Computed values

N at a subsurface interstitial site of Mo(100) (the most weakly bound atom of an adsorbed layer of 5.0 N atoms/nm² (4 per cell), with the others left on the surface, most stable site 2.15 to 4.3 Å deep) was studied in rev-vdW-DF2 (remark: this method missed its lab check on pure metals), where its energy relative to adsorbed N equals 2.01 eV.

Within PBEsol on r²SCAN geometries, Ag diffusing by the vacancy mechanism in N1 V1 (P-6m2) (on N's site, paired with a vacancy of N) (remark: not checked against measurements; an upper bound; activation energies built on it missed their lab check) is found to have an E_m in the (001) plane of 3.34 eV, an E_m (3D), upper bound of 3.91 eV and an energy of the highest solute–vacancy exchange transition state above the lowest-energy solute–vacancy pair of 1.39 eV.

Within DFT-HSE06, an O vacancy with added 2 F near the interface of amorphous HfO2 on amorphous In2O3 (2.0 Å into the amorphous HfO2 from interface 1) (remark: one site in one model; a lower state of another sort isn't counted; a lower structure may be missing; its depth differs with its charge; not checked against measurements) is found to have an energy gained by binding 2 separate interstitial F atoms from 5.1 Å into a-HfO2 (positive if bound), E_F at the middle of the a-In2O3 band gap of 3.21 eV and a binding energy relative to 2 separated F interstitials 5.1 Å deep in amorphous HfO2 (positive for binding), with the Fermi level at the a-In2O3 CBM of 3.21 eV.

Within DFT-HSE06, Ga on Si's site next to Mg on Si's site in α-quartz SiO2 (P3221) (charge 0, spin 1/2, about C1 symmetry, nucleus: Mg with 4 O at 1.83 to 2.27 Å, part of the defect, 2.13 Å from the atom with the most spin) is found to have a C_Q(²⁵Mg) of -24.2 MHz, an EFG asymmetry parameter η of 0.24, a N↑ − N↓ in the atom's Voronoi cell of -0.002 electrons, a net s-electron spin within the atom's projector augmented-wave sphere of -0.001 electrons and a l = 1 component of the spin population in the atom's PAW sphere of -0.001 electrons.

Within DFT-HSE06, the (Zr_Al–Zr_Al) defect complex in sapphire (Al2O3) (charge +1, spin 1/2, about D3 symmetry, nucleus: Zr with 6 O at 2.02 to 2.16 Å, part of the defect and with the most spin, mean of 2 alike) (remark: hardly checked against measurements for such a metal; the orbital term is left out, and may be large; the isotropic part lacks core polarization) is found to have a ⁹¹Zr dipolar hyperfine term T (A∥ = a_iso + 2T) of -8.77 MHz.

Within DFT-HSE06, interstitial Au in HfSiO4 (I41/amd) is found to have a nearest-neighbour Au–O distance, charge state +3 of 1.95 Å, a nearest-neighbour Au–O distance, charge state +2 of 2.00 Å, a nearest-neighbour Au–O distance, charge state +1 of 2.02 Å and a nearest-neighbour Au–Si distance, charge state -1 of 2.24 Å.

Within rev-vdW-DF2, the reaction RhF6* → RhF5* + F* on Rh(111) precovered with 7.9 CO per nm² (1.01 nm² cell) (remark: this method missed its lab check on clean surfaces' barriers; any barrier to entering the layer is left out) is found to have an E_TS − E(gas-phase reactant) of -2.33 eV.

*SiCl3N(CH3)2 → *SiCl2N(CH3)2 + *Cl on the Si/Ti-terminated Ti5Si3(0001) facet was studied in RPBE//rev-vdW-DF2 (remark: the program warned about an electronic state; the saddle is mainly another motion than the bond's breaking; the reactant is unbound in this method, so this means little; the top lies below the separated reactants or products), where its E_TS − E_IS, with the adsorbed reactant as initial state equals -0.20 eV.

a polar o-phase (Pca21) Hf0.5Zr0.5O2 (111) layer between two grounded Rh (111) contacts (6 cation planes thick, ordered alloy, fcc Rh strained to fit the film, abrupt single-domain model, polarization counted from cubic fluorite, with 1/2 O added and 1/2 H added for each outermost cation at its top interface) was studied in TASK on r²SCAN+rVV10 geometries (remark: not checked against measurements; such voltages were far off in lab checks, mostly with the wrong sign), where its built-in voltage (Φ_Bn,top − Φ_Bn,bottom)/q at D = 0 equals 0.23 V.

interstitial H near the interface of amorphous Al2O3 on SnO(001) (5.3 Å into the SnO from interface 2, bonded to 1 O at charge +1, bonded to 2 Sn at charge -1, Fermi level at the VBM of SnO, against H2 molecules) was studied in HISS (remark: one site in one model; not checked against measurements), where its ΔH_f (q = +1) equals 0.82 eV, its ΔH_f (q = 0) equals 1.77 eV and its ΔH_f (q = -1) equals 1.94 eV.

The point defect Mo_Al in Al1 Rh1 (Pm-3m) (rich limits set by the pure elements or spontaneous vacancies, ignoring other compounds) was studied in RPBE on r²SCAN geometries (remark: not checked against measurements), where its solution energy of Mo under Rh-rich conditions, relative to bulk Mo equals 1.54 eV and its solution energy of Mo under Al-rich conditions, relative to bulk Mo equals 3.12 eV.

Within LDA + Kubo-Greenwood on PBEsol geometries, a random distribution of Pt on the Co sublattice of Co1 Si2 (Fm-3m) (12.1 per 100 lattice sites, or 36% of the Co sites, atoms at rest, averaged over directions) (remark: the extrapolation to zero broadening is over 20% unsure) is found to have a ρ_0 of 13.2 μΩ·cm and a residual resistivity per unit defect concentration of 1.1 μΩ cm per % of sites.